Computed values

With DFT-r2SCAN, we obtain for BaNp₂O₇Rb₂ (space group I4/mmm, No. 139) a ρ of 6.86 g/cc. With DFT-r2SCAN, we obtain for Au₃La₂PdSn₄ (space group P4̄m2, No. 115) a ρ of 10 g/cc. Calculations on Al₃CoTi₁₂ (space group P4/mmm, No. 123) with DFT-r2SCAN yield a ρ of 4.57 g/cc. Calculations on AsNi₃Se (space group Pmc2₁, No. 26) with DFT-r2SCAN (remark: elastically unstable) yield a ρ of 7.42 g/cc. Calculations on Dy₄O₇S₃Si₂ (space group I4₁/amd, No. 141) with DFT-r2SCAN yield a ρ of 6.58 g/cc. In experiments on it, the density is 6.519 g/cm³ (tetragonal, calculated from X-ray cell). With DFT-r2SCAN, we obtain for CaMnFeAs2 (space group I-4m2) (remark: elastically unstable) a ρ of 5.14 g/cc. Calculations on Ba₂OSe (space group Cmc2₁, No. 36) with r²SCAN+rVV10 yield a ρ of 4.83 g/cc. With DFT-r2SCAN, we obtain for Au₄Ba₂SbSn₃ (space group P4̄m2, No. 115) a ρ of 9.64 g/cc. With r²SCAN+rVV10, we obtain for Nb₂S₄Se₂Ta (space group P3m1, No. 156) a ρ of 5.68 g/cc. With DFT-r2SCAN, we obtain for AgIn₄La₂Zn₃ (space group P4̄m2, No. 115) a ρ of 7.43 g/cc. Calculations on Au7Zn2Ga (space group C2/c) with DFT-r2SCAN yield a ρ of 15.7 g/cc. With DFT-r2SCAN, we obtain for Na₂O₈P₂Th (space group C2/c, No. 15) (remark: elastically unstable) a ρ of 4.79 g/cc.